Calculated properties

According to r2SCAN, Mn2SbTe [I-42d] has a calculated density of 4.82 g/cc, a cohesive energy of 3.02 eV/atom and a total density of states (TDOS) at EF of 0.25 per eV per atom.